RbAu(IO3)4 [C2, no. 5] | r²SCAN | electrons per atom (filled shells, O 2p): 4.9 | band centre from the valence band top (filled shells, O 2p): -2.19 eV
TaVS4 (tantalum vanadium sulfide) [P2/m, no. 10] | r²SCAN+rVV10 | electrons per atom (filled shells, Ta 5d): 3.6 | electrons per atom (filled shells, V 3d): 3.7 | band centre from the Fermi level (filled shells, V 3d): -2.38 eV | electrons per atom (filled shells, S 3p): 4.5 | band centre from the Fermi level (filled shells, S 3p): -3.40 eV